Computed values

1. cubic MgYbTm2 (Fm-3m): PBE bulk modulus B 38 GPa
2. orthorhombic Be2CuNi6 (Immm): r²SCAN bulk modulus B 201 GPa
3. triclinic Be3LiBO5 (P1): r²SCAN bulk modulus B 201 GPa
4. tetragonal MoNb2Ge2 (P4/mbm), NSP calculation: r²SCAN bulk modulus B 198 GPa
5. hexagonal CuMg3Y3Si2 (P-62m): r²SCAN bulk modulus B 73 GPa
6. cubic Co3Ge (Fm-3m): r²SCAN bulk modulus B 198 GPa
7. rhombohedral MnCo2NiO6 (R3): r2SCAN+U bulk modulus B 219 GPa
8. orthorhombic LiBO2 (Iba2), NSP calculation: r2SCAN+rVV10 bulk modulus B 67 GPa
9. orthorhombic CrV2BC2 (Cmcm): r²SCAN bulk modulus B 314 GPa
10. ThCl2F2 (I4/m): r2SCAN+rVV10 bulk modulus B 31 GPa
11. hexagonal SnNbTi (P6_3/mmc): r²SCAN bulk modulus B 140 GPa
12. orthorhombic NiCoTh2 (Amm2): r²SCAN bulk modulus B 102 GPa
13. tetragonal PtNiZr4 (I422): r²SCAN bulk modulus B 136 GPa
14. tetragonal BiIn5Au (I4mm): r²SCAN bulk modulus B 37 GPa
15. TiVB4 (R-3m): r²SCAN bulk modulus B 267 GPa
16. orthorhombic NaKTe (Pnma): PBE bulk modulus B 17 GPa
17. tetragonal ZnMgBa2Ge2 (P-4m2): r²SCAN bulk modulus B 35 GPa
18. BaSiO3 (R-3m): r²SCAN bulk modulus B 149 GPa
19. orthorhombic PtTa (Cmcm): PBE bulk modulus B 236 GPa
20. hexagonal PdMgLu (P-62m): r²SCAN bulk modulus B 82 GPa
21. trigonal SrGeTeO6 (P312): r²SCAN bulk modulus B 112 GPa
22. L12 Al3Gd: r²SCAN bulk modulus B 80 GPa
23. V6SeS11 (Pmn21): r2SCAN+rVV10 bulk modulus B 47 GPa
24. cubic ZnBeNi2 (Fm-3m): r²SCAN bulk modulus B 182 GPa